Ru5Co (space group P-3m1), -1.5% biaxial strain in the (0001) plane / MACE-MPA-0 (machine-learned potential) / atomic volume 13.2 A^3/atom
Na₂Ni₂F₇ (space group Imma) / PBE+U / atomic volume 12.6 A^3/atom